Simulation summary

Task: estimate the GLLB-SC result for Ca2SrNAs (P4/mmm).
Answer: electron effective mass m* 0.24 m₀

Task: estimate the AK13 result for lutetium niobate (LuNbO4) (P4/nbm).
Answer: electron effective mass m* 3.72 m₀

Q: What does HISS give for Fe2CuIO6 (R3) (remark: doubtful)?
A: The electron effective mass m* is 7.98 m₀.

Task: estimate the r2SCAN+D3(BJ) result for Sn3Hf2S4Se6 (P3m1).
Answer: electron effective mass m* 0.55 m₀